## tetragonal Pt₃Al (P4/mbm)
DFT (r2SCAN) results
free-carrier plasma energy without interband screening: 3.85 eV
minimum Drude plasma frequency over polarization directions: 3.35 eV
position of the lowest plasmon resonance: 17.85 eV
opaque-surface solar absorptance α_sol: 40 %
visible light transmittance of a 10 nm film: 15 %
hyperbolic window width: 0.00 eV

## Ca₂AuGa₃Al₄ (P-4m2)
DFT (r2SCAN) results
free-carrier plasma energy without interband screening: 4.47 eV
minimum Drude plasma frequency over polarization directions: 1.84 eV
position of the lowest plasmon resonance: 13.49 eV
opaque-surface solar absorptance α_sol: 40 %
visible light transmittance of a 10 nm film: 15 %
hyperbolic window width: 0.40 eV

## Cr₃Ga (Fm-3m)
DFT (r2SCAN) results
free-carrier plasma energy without interband screening: 1.69 eV
position of the lowest plasmon resonance: 15.35 eV
opaque-surface solar absorptance α_sol: 49 %
visible light transmittance of a 10 nm film: 26 %
average interband ε₂ between 800 and 2500 nm: 31

## BaMnGa₂Ge (P4/mmm)
DFT (r2SCAN) results
free-carrier plasma energy without interband screening: 2.84 eV
minimum Drude plasma frequency over polarization directions: 2.59 eV
position of the lowest plasmon resonance: 12.59 eV
opaque-surface solar absorptance α_sol: 49 %
visible light transmittance of a 10 nm film: 23 %
hyperbolic window width: 0.00 eV

## Au₂CuAl (C2/m)
DFT (r2SCAN) results
free-carrier plasma energy without interband screening: 8.03 eV
minimum Drude plasma frequency over polarization directions: 7.63 eV
plasmonic quality factor −ε_1/ε_2 at 633 nm: 0.87
opaque-surface solar absorptance α_sol: 25 %
visible light transmittance of a 10 nm film: 33 %
hyperbolic window width: 0.00 eV

## Y₄Ni₄Al (C2/m)
DFT (r2SCAN) results
free-carrier plasma energy without interband screening: 3.27 eV
minimum Drude plasma frequency over polarization directions: 2.51 eV
position of the lowest plasmon resonance: 13.55 eV
plasmonic quality factor −ε_1/ε_2 at 633 nm: 0.19
opaque-surface solar absorptance α_sol: 38 %
visible light transmittance of a 10 nm film: 26 %

## La₄Cu (I4/m)
DFT (r2SCAN) results
free-carrier plasma energy without interband screening: 3.04 eV
position of the lowest plasmon resonance: 10.63 eV
plasmonic quality factor −ε_1/ε_2 at 633 nm: 0.47
opaque-surface solar absorptance α_sol: 34 %
visible light transmittance of a 10 nm film: 21 %
hyperbolic window width: 0.00 eV

## Y₄RuSe₃ (Cmmm)
DFT (r2SCAN) results
free-carrier plasma energy without interband screening: 2.96 eV
minimum Drude plasma frequency over polarization directions: 2.01 eV
position of the lowest plasmon resonance: 11.58 eV
opaque-surface solar absorptance α_sol: 63 %
visible light transmittance of a 10 nm film: 38 %
hyperbolic window width: 0.14 eV

## ScZnGa (P-6m2)
DFT (r2SCAN) results
free-carrier plasma energy without interband screening: 5.14 eV
minimum Drude plasma frequency over polarization directions: 4.83 eV
position of the lowest plasmon resonance: 7.30 eV
plasmonic quality factor −ε_1/ε_2 at 633 nm: 0.01
opaque-surface solar absorptance α_sol: 46 %
visible light transmittance of a 10 nm film: 33 %

## NiAu2Sn2 (I41/amd)
DFT (r2SCAN) results
free-carrier plasma energy without interband screening: 6.28 eV
minimum Drude plasma frequency over polarization directions: 5.16 eV
position of the lowest plasmon resonance: 12.58 eV
plasmonic quality factor −ε_1/ε_2 at 633 nm: 0.78
opaque-surface solar absorptance α_sol: 28 %
visible light transmittance of a 10 nm film: 26 %

## Y3HfAs4 (Cmmm)
DFT (r2SCAN) results
free-carrier plasma energy without interband screening: 3.97 eV
minimum Drude plasma frequency over polarization directions: 3.91 eV
position of the lowest plasmon resonance: 17.07 eV
opaque-surface solar absorptance α_sol: 61 %
visible light transmittance of a 10 nm film: 38 %
hyperbolic window width: 0.00 eV

## Zr₃Ir₂CuAl₃ (P-62m)
DFT (r2SCAN) results
free-carrier plasma energy without interband screening: 3.56 eV
minimum Drude plasma frequency over polarization directions: 1.51 eV
position of the lowest plasmon resonance: 16.64 eV
opaque-surface solar absorptance α_sol: 41 %
visible light transmittance of a 10 nm film: 18 %
hyperbolic window width: 0.35 eV